[PBEsol on HSE06 geometries] wurtzite aluminum nitride (P63mc), Ga_Al–Li_Al complex, charge -1, spin 1/2, about Cs symmetry, nucleus: Li with 4 N at 1.95 to 2.36 Å, part of the defect, 2.36 Å from the atom with the most spin: isotropic ⁷Li hyperfine coupling a = 0.96 MHz, axial ⁷Li hyperfine coupling b (A∥ = a + 2b) = 1.70 MHz, quadrupole coupling eQVzz/h of ⁷Li = -0.35 MHz, net spin on the atom (in its Voronoi cell) = 0.019 electrons